Calculated properties

According to DFT (PBEsol), the band of the Si-O stretch of OH bonded to Si (one mode per cell) at the reacting site after the step O-HfCl3* + H2S → O-HfCl2(SH)* + HCl (earlier: HfCl4 binds at O-H and loses Cl as HCl) on α-cristobalite SiO2(101) with 4.9 single silanols per nm² (1.6 nm² cell) (remark: not checked against measurements; the product may have lower forms) has an infrared intensity (per cell, field normal to the surface) of 43 km/mol.
At the DFT (PBEsol) level, the band of the Si-H stretch of SiH bonded to three Si (the higher in wavenumber of 2 such; one mode per cell) at the reacting site after the step Si-H* + Hf(NEt2)4 → Si-Hf(NEt2)3* + HNEt2 on H/Si(100)-(2×1) at 1 ML coverage (one H on each dimerized Si) (in-plane cell area of 1.2 nm²) (remark: not checked against measurements; the product may have lower forms) shows an infrared intensity (per cell, field normal to the surface) of 9.2 km/mol.